Simulation summary

r²SCAN+U gives the (100) surface of FeB4O7 (space group P21/m) (ending in BO over 3 O) a sphere-integrated magnetic moment of the topmost iron atoms of 3.45 μB. HSE predicts that the Sn–vacancy pair moving on the Ga sublattice in β-Ga2O3 (doubly negative) (remark: r2SCAN's barrier changed by -0.33 eV from the smaller supercell to the larger, so it may not be converged in the cell's size; r2SCAN's value in the smaller cell, where this and the later corrections are taken, differs from the larger cell's by 0.33 eV; this method missed its lab check) has an activation energy for migration along [0 1 0] of 2.91 eV. HSE gives F vacancy in GaF3 (space group R-3c) a transition level ε(1+/1-) measured from the VBM of 6.17 eV and a transition level ε(1+/1-) measured down from the CBM of 1.58 eV. r²SCAN predicts that the (110) surface of FeIr3 (space group Pm-3m) (ending in half a plane of Ir over FeIr) has a tensile surface stress τ averaged over in-plane directions of 2.1 N/m.